At the r2SCAN meta-GGA level, CeNiSi (space group I41md) shows a heat of formation of -0.7 eV/atom.